Simulation summary

Compound & Case & Theory & Remark & Isotropic ⁷³Ge hyperfine constant [MHz] & Uniaxial part (A∥ − A_iso)/2 of the Ge-73 hyperfine tensor [MHz] \\
\hline
diamond-cubic germanium & complex formed by a H interstitial and a Sn substitutional, at the measured lattice, charge 0, spin 1/2, about C3v symmetry, nucleus: Ge with 4 Ge at 2.44 to 2.45 Å and 1 H at 2.77 Å, 3.97 Å from the atom with the most spin, mean of 3 alike & DD-PBE0 on HSE06 geometries & this charge is never the stable one; sensitive to the k-mesh; the isotropic part lacks core polarization & -23.0 & -2.24 \\
rutile germanium(IV) oxide & Ge-site As, charge 0, spin 1/2, about D2h symmetry, nucleus: Ge with 6 O at 1.88 to 1.91 Å, 3.45 Å from the atom with the most spin, mean of 4 alike & r2SCAN on HSE06 geometries & this charge is never the stable one; the isotropic part lacks core polarization & -20.6 & -0.23 \\